Computed values

[ωB97M-V/C-PCM//B3LYP-D4] aqueous cleavage of the Si-H bond of Si(OSiH3)2(SiH3)-H (a cluster model of silicon's native oxide) by HF with H3O⁺, 3 further explicit waters, etchant at 1 mol/L, its parts already together, associative path (remark: this method missed its lab check): Gibbs free energy barrier at 25 °C (largest rise from the reactants or any preceding minimum) = 95.7 kJ mol⁻¹, common logarithm of the transition-state theory (TST) rate per bond per second with 1 molar pre-associated etchant at 25 °C = -4.0
[r²SCAN+rVV10] α-quartz SiO2(10-10) with 7.6 vicinal silanols per nm², after replacing 2.3 OH per nm² by F, reaction OH(surface) + HF(g) → F(surface) + H2O(g), 1.31 nm² cell (remark: not checked against measurements): average reaction energy from zero to this coverage = -0.21 eV, mean differential reaction energy over the coverage step from 0.8 per nm² to this coverage = -0.23 eV
[TASK on r²SCAN geometries] Sb-substituted CdTe (F-43m, 3.12% Sb occupancy on the Te site, 4.5×10²⁰ cm⁻³), periodic array of neutral dopants, at the undoped r2SCAN+rVV10 lattice, no spin-orbit coupling (remark: not checked against measurements): no. of itinerant holes per dopant atom = 1
[LAK on r²SCAN geometries] amorphous In-Ga-Zn oxide (In:Ga:Zn = 2:1:3), In atom (bonded to 5 O at 2.08 to 2.42 Å), defect-free, quenched sample 4 (remark: such values missed their lab check, which had only other elements; a learned potential made the glass): C_Q (e²qQ/h) of ¹¹⁵In = 262 MHz